{"compound": "amorphous InGaZnO4 of low density (5.24 g/cm³)", "system": "O atom (bonded to 1 In, 1 Ga and 1 Zn; 3.39 Å from the defect) at an O vacancy (charge 0; the missing O was bonded to 1 In and 2 Zn; nearest metals Zn at 1.6 Å, In at 1.8 Å, Zn at 2.1 Å, Zn at 3.8 Å and In at 4.0 Å)", "method": "LAK on r2SCAN geometries", "remark": "such values missed their lab check; a learned potential made the glass", "quadrupole coupling C_Q of ¹⁷O [MHz]": 4.53}